Simulation summary

formula	system	functional	result
bare AlSb(110)	reaction PH2C(CH3)3(g) → PHC(CH3)3* + H* (dissociative adsorption; PHC(CH3)3 goes to the Al atom and H to the Sb atom) at two bonded surface atoms (bare Al and bare Sb), lateral cell area of 1.61 nm²	r2SCAN+rVV10	Bader charge of the reacting Sb atom at the transition state -1.27 e; Bader charge of the reacting Al atom at the transition state 1.87 e; Bader charge of the reacting P atom at the transition state 0.34 e; Bader charge of the reacting H atom at the transition state -0.10 e
clean GaSb(110)	reaction Zn(C2H5)2(g) → ZnC2H5* + C2H5* (dissociative adsorption; ZnC2H5 goes to the Sb atom and C2H5 to the Ga atom) at two bonded surface atoms (bare Ga and bare Sb), 1.58 nm² cell	r2SCAN+rVV10	Bader charge of the reacting Sb atom at the transition state -0.47 e; Bader charge of the reacting Ga atom at the transition state 0.48 e; Bader charge of the reacting Zn atom at the transition state 0.74 e; Bader charge of the reacting C atom at the transition state -0.44 e